Computed values

Task: estimate the HSE06 ΔSCF on r2SCAN geometries result for a metal with a share of the trapped electrons at interstitial H (charge -1; with two electrons trapped on metals) in amorphous InGaZnO4 of low density (4.75 g/cm³) (remark: not checked against measurements; a learned potential made the glass; some sites may ionize in a larger cell; some sites include a lasting rearrangement of the glass; most sites are probably less stable than at charge +1).
Answer: In 3d XPS BE shift variability between sites where the probed atom is In (1 SD, n = 33) 0.37 eV